Calculated properties

| Formula | Space group | System | Method | Sb–Ga distance to the 4 nearest Ga neighbors [Å] | Sb–Ga bond-stretching stiffness for each of the 4 Ga atoms closest to Sb [eV/Å²] |
|---|---|---|---|---|---|
| zinc-blende GaP | F-43m | Sb on P's site, neutral | DFT (PBEsol) | 2.55 | 7.3 |
| gallium antimonide (GaSb) | - | - | hybrid DFT (HSE06) | 2.64 | 5.4 |